DFT results

Within HSE06+D3(BJ), the point defect W_Nb (site 2 of 2) in trigonal Nb₂PtS₈Ti in P3m1, No. 156 (1 in 8) is found to have a substitution energy of 1.97 eV.
Within r2SCAN+D3(BJ), the point defect Hg_Ga (site 3 of 4) in monoclinic Al₃Ga₄N₅P₂ in Cm, No. 8 (1 in 8) (remark: doubtful) is found to have a net spin moment of the cell of 0.375 μB and a largest spin moment on one atom of 0.060 μB.
Within TM, the point defect As_S (site 2 of 2) in triclinic In₂S₂Se₂Zn in P1, No. 1 (1 in 10) is found to have a computed widest gap near the Fermi level of 0.588 eV and a computed gap between filled and empty levels of 0.588 eV.
The point defect Ga_Sn (site 2 of 2) in trigonal PtSe₈Sn₂Ta in P3m1, No. 156 (12.5% Ga) was studied in rev-vdW-DF2, where its density of states within about 0.4 eV of the Fermi level equals 0.342 states/eV per atom.
Within r²SCAN, Al substituting for Ga in In2GaAs2Sb in P-3m1 (1 in 4) is found to have a density of states within about 0.4 eV of the Fermi level of 0.427 states/eV per atom.
The (100) surface plane of tetragonal SbSiV in P4/nmm, No. 129 (5.3 Å film) was studied in r2SCAN+rVV10, where its work function equals 4.44 eV.
The (001) surface of LiAlSi2O6 in C2/c (7.4 Å film) was studied in HSE, where its computed smallest direct gap equals 4.877 eV.
Within HSE, the (112̄0) surface plane of rhombohedral AgMnSe₂ in R3m, No. 160 (7.3 Å film) (remark: not the ground state) is found to have a computed band gap of 0.18 eV.
tetragonal SbTeY₂ in P4/mmm, No. 123 was studied in GGA-PBEsol (remark: doubtful), where its density of states within about 0.4 eV of the Fermi level equals 0.359 states/eV per atom.
Within r²SCAN, the neutral point defect Mg_Rh (next to 2 In and 6 Mg) in orthorhombic InMg₂Rh₃ in Cmmm, No. 65 (54-atom cell) is found to have a mean outward shift of the defect site's first shell of neighbours of 0.129 Å and a largest shift of a host atom of 0.150 Å.
Within MS0, the (101̄0) surface plane of trigonal Mg₂Pd₃Sn in P3̄m1, No. 164 (11.7 Å film) (remark: doubtful: it includes the strain energy of another functional's geometry) is found to have a surface energy of 1.23 J/m².
Within mBEEF, a sheet of Sn2Se3Te in Pm (1 layer) (remark: doubtful: it includes the strain energy of another functional's geometry) is found to have a formation energy of -0.23 eV per atom.
ScAu5 in P-62m was studied in HSE, where its computed band gap equals 0.00 eV.
Within r2SCAN+D3(BJ)-ATM, a neutral Br vacancy (4-fold site) in CsSn2Br5 in Fmmm (32-atom cell) (remark: doubtful: the moment doesn't fit the electron count, so bands are partly filled on this k-mesh) is found to have a net spin moment of the cell of 0.667 μB and a largest spin moment on one atom of 0.096 μB.
Within r²SCAN, chalcopyrite As₂CdSi in I4̄2d, No. 122 is found to have a formation energy of -0.21 eV per atom. In the lab, it shows a formation enthalpy of -74.5 kJ/mol.
Within GGA-PBEsol, the point defect Pb_In (site 2 of 2) in monoclinic Al₅As₅In₂Sb₂ in Cm, No. 8 (1 in 6) (remark: doubtful) is found to have a net spin moment of the cell of 0.333 μB and a largest spin moment on one atom of 0.041 μB.
Within HSE, P substituting for Se in HfSe in I41md (1 in 18) (remark: doubtful: it includes the strain energy of another functional's geometry) is found to have a substitution energy of -0.25 eV.
The (110) surface plane of tetragonal CrIr₅ in P4/mmm, No. 123 (5.7 Å film) was studied in PBEsol+DMFT, where its largest lasting moment of a d shell in the paramagnet equals 3.601 μB and its largest instantaneous moment of a d shell equals 3.842 μB.
Zn substituting for Al in Mg2RhAl4Ge2 in C2/m (1 in 16) was studied in HSE, where its density of states within about 0.4 eV of the Fermi level equals 0.145 states/eV per atom.
tetragonal As₄CdGa₂Sn in I4̄2m, No. 121 was studied in r²SCAN, where its lattice constant a equals 5.876 Å and its lattice constant c equals 11.78 Å.
Within vdW-DF3-opt2, orthorhombic SeTeV₃ in Cmcm, No. 63 is found to have a density of states within about 0.4 eV of the Fermi level of 0.781 states/eV per atom.
Within r²SCAN, the neutral point defect V_Ag (5-fold site) in triclinic Ag₃MnO₈P₂ in P1̄, No. 2 (42-atom cell) is found to have a net spin moment of the cell of 11 μB and a largest spin moment on one atom of 3.478 μB.
The (112̄0) surface plane of trigonal F₆NbZn in P312, No. 149 (12.5 Å film) was studied in HSE, where its density of states within about 0.2 eV of the Fermi level equals 0.568 states/eV per atom.
The neutral point defect Sn_Se in NaCl-type SeSn (32-atom cell, Sn-rich) was studied in LAK, where its formation energy equals 1.45 eV.
Within DFT-LDA, the (110) surface plane of tetragonal NiTi₂W in P4/mmm, No. 123 (8.8 Å film) (remark: doubtful: it includes the strain energy of another functional's geometry) is found to have a surface energy of 2.73 J/m².
The (112̄0) surface plane of rhombohedral Cu₂Mg₂Sn₂Sr in R3̄m, No. 166 (11.2 Å film) was studied in r²SCAN, where its work function equals 3.90 eV.
Within optB88-vdW, the (001) surface plane of tetragonal Pd₂Ti in I4/mmm, No. 139 (12.9 Å film) (remark: doubtful: it includes the strain energy of another functional's geometry) is found to have a surface energy of 1.83 J/m².
The point defect Ge_Si (9-fold site) in hexagonal MgRh₆Si₄ in P6̄m2, No. 187 (1 in 12) was studied in HSE (remark: doubtful: it includes the strain energy of another functional's geometry), where its substitution energy equals 0.95 eV.
Within HSE, the point defect Cd_Cu in tetragonal BCuHg₂Se₄ in I4̄, No. 82 (1 in 5) is found to have a substitution energy of 0.37 eV.
A film with its surfaces parallel to the (112̄0) planes of Cu₄P₂Sc (about 8 Å thick (on the ordered crystal's own axes), with Co for the outermost Cu) was studied in HSE12, where its net magnetic moment equals 0.54 μB per atom.
Within PET-OMAD-S (machine-learned potential), the neutral point defect V_Se (site 1 of 5) in triclinic HfSeTe in P1, No. 1 (30-atom cell, from the pure elements) (remark: doubtful: it includes the strain energy of another functional's geometry) is found to have a formation energy of 3.36 eV.
P substituting for O in Ba2TiSnO6 in Fm-3m (1 in 24) was studied in r²SCAN, where its mean distance from the doped site to its 2 nearest neighbours equals 2.313 Å and its change in volume per atom equals 4.337 %.